| Formula | Space group | System | Method | Result | experiment |
|---|---|---|---|---|---|
| spinel In₅AgS₈ | - | - | r²SCAN+rVV10 | mass per unit volume 4.90 g/cm^3; decomposition energy (negative if stable) -21 meV/atom; E_coh 3.66 eV/atom | In5AgS8 (spinel, Fd-3m): density = 4.85 g/cm³ (directly measured, not X-ray) |
| Ir₃NiSi₂ | P4̄m2, no. 115 | (100) facet, no spin | r²SCAN | surface formation energy 2.18 J m⁻² | - |
| Ga4BiSb3 | P-43m | - | r²SCAN+rVV10 | modulus of rigidity (G) 32 GPa; Young's modulus E 80 GPa | - |
| CaHgSi2P4 | I-4 | - | r²SCANh | electronic dielectric constant 10.04; min. optical phonon freq. (Γ point) 50 cm⁻¹; top of the phonon spectrum at Γ with the LO–TO correction applied 527 cm⁻¹ | - |
| KSrNb2O6 | P4/mmm | - | isotropic Eliashberg theory in r²SCAN | superconducting transition temperature from isotropic Eliashberg theory 0.0 K | - |
| MgCu₂SiSeS₃ | Cm, no. 8 | - | r²SCAN | lattice thermal conductivity along the most conductive direction at room temperature (BTE, r2SCAN) 5.64 W/mK | - |
| V3CAs | Cmcm | - | r²SCAN | mass per unit volume 6.65 g/cm^3; decomposition energy (negative if stable) 23 meV/atom; E_coh 5.50 eV/atom; density of states at the Fermi level 0.66 per eV per atom | - |
| Ta3In | P4/mmm | - | optB86b-vdW | mass per unit volume 14.67 g/cm^3; decomposition energy (negative if stable) 42 meV/atom; density of states at the Fermi level 0.53 per eV per atom | - |